DFT results

compound  space group  system  method  calculated E<sub>gap</sub> [eV]
InGa<sub>2</sub>Al<sub>3</sub>Sb<sub>6</sub>  No. 156  under an applied pressure of 3 GPa  HSE06  0.97